{"compound": "α-cristobalite SiO2(101) with 4.9 single silanols per nm²", "system": "band of the symmetric N-C stretch of CH3 bonded to N (3 modes per cell) at the reacting site after the step O-SiMe3* + Sn(NMe2)4 → O-Sn(NMe2)3* + SiMe3(NMe2) (earlier: SiMe3(NMe2) binds at O-H and loses NMe2 as HNMe2), 1.6 nm² cell", "method": "rev-vdW-DF2", "remark": "the product may have lower forms", "avg. bond length (stretching bonds) [Å]": 1.467}